Calculations on the reaction Ga-N-H* + TiCl4 → Ga-N-TiCl3* + HCl (next cycle's ligand exchange; following N-H* + GaMe3 → N-GaMe2* + CH4 and then N-GaMe2* + NH3 → N-GaMe(NH2)* + CH4 and then N-GaMe(NH2)* + NH3 → N-Ga(NH2)2* + CH4; the grafted Ga is bonded to one N and one NH2 of the surface) on β-Si3N4(0001) with 6.0 NH2 and 6.0 NH per nm² (1.50 nm² cell) with rev-vdW-DF2//r2SCAN+rVV10 (remark: r2SCAN+rVV10 missed its lab check on barriers; a higher saddle may lie on the way) yield an E_act (adsorbed reactants → TS) of 0.89 eV, an energy of the activated complex with the isolated reactants taken as zero of -0.95 eV and a back-reaction barrier from the surface-bound products of 0.17 eV. With RPBE at r2SCAN's lattice, we obtain for silicon on the carbon site next to scandium replacing silicon (Si_{C}–Sc_{Si}) in 4H-carborundum (4H polytype, charge +4, Cs symmetry, atom: the defect's Si, with 4 C, 1 Sc and 3 Si as neighbours) (remark: further local modes may be missing) an ω_E (stiffest axis, all other atoms clamped) of 567 cm-1. With r2SCAN on HSE06 geometries, we obtain for a nitrogen monovacancy next to beryllium replacing boron (V_{N}–Be_{B}) in h-boron nitride (at the measured lattice, charge -1, spin 1/2, about C2v symmetry, nucleus: N with 3 B at 1.44 to 1.45 Å, 4.09 Å from the atom with the most spin, mean of 2 alike) (remark: in a test radical the isotropic part was over 25% off the all-electron value) an a_iso(¹⁴N) of 1.70 MHz and a ¹⁴N anisotropic hyperfine constant b (A∥ = a + 2b) of 0.45 MHz. With RPBE//rev-vdW-DF2, we obtain for the elementary step Ir(CH2CHCHCH2)* + O* → Ir(CH2CHCHCH)* + OH* on Ir(100) a ΔE‡ from the separately adsorbed reactants of 1.11 eV. Calculations on an interstitial copper atom next to aluminum replacing hafnium (Cu_{i}–Al_{Hf}) in baddeleyite-type hafnium dioxide (charge +3, spin 1/2, about C1 symmetry, nucleus: O with 3 Hf at 2.05 to 2.14 Å, 2.53 Å from the atom with the most spin) with r2SCAN on HSE06 geometries yield a nuclear quadrupole coupling constant of ¹⁷O of -1.63 MHz and an integrated spin magnetization in the atom's Voronoi volume of 0.142 electrons. Calculations on substitutional Mg at the Al site of the Σ5 (310)[001] symmetric tilt grain boundary in CsCl-type RhAl (Al substitutional site, 1.3 Å off the boundary plane, 1 solute/0.84 nm²) with r²SCAN (remark: not checked against measurements) yield a segregation energy relative to a substitutional site in bulk RhAl (negative = favorable segregation) of 0.14 eV. Calculations on a surface Ta atom (bonded to 3 N, and to O of the adsorbate; 0.1 Å above the adsorbate-free surface's top heavy atom) beside adsorbed atomic O on structurally distorted (100)-oriented cubic TaN with a bare surface (surface coverage 0.65 nm⁻²) with PBEsol ΔSCF on r2SCAN+rVV10 geometries (remark: its lab check passed, but had no case like this; the thin slab distorts; the surface is metastable, as it has a lower form; a lower magnetic state wasn't used; the slab is probably too thin, so it may be 0.4 eV off; a bond of the surface opens) yield a Ta 4f7/2 relative binding energy (substrate line set to zero) of 0.11 eV. With PBEsol (partly with r2SCAN force constants) + T-matrix and Boltzmann transport, we obtain for an interstitial iron atom (Fe_{i}) in beta-gallia (C2/m) (q = +3, S = 5/2, without phonon–carrier scattering, orientational average) (remark: the same calculation in r2SCAN missed its lab check on dopants that give free carriers; the defect's scattering is probably a little low; leaves out scattering by the defect's spin or reorientation; rough, as a distortion around the defect is nearly unstable) a κ_L at 300 K with 1 × 10¹⁷ defects/cm³ of 17.0 W m-1 K-1, a lattice component of the thermal conductivity at 300 K with 1 × 10¹⁸ defects per cm³ of 16.8 W m-1 K-1, a lattice thermal conductivity at 300 K for a defect concentration of 1 × 10¹⁹ cm⁻³ of 15.7 W m-1 K-1, a lattice thermal conductivity at 300 K for a defect concentration of 1 × 10²⁰ cm⁻³ of 10.8 W m-1 K-1 and a k_L (300 K, defect conc. 1e21 cm⁻³) of 5.11 W m-1 K-1.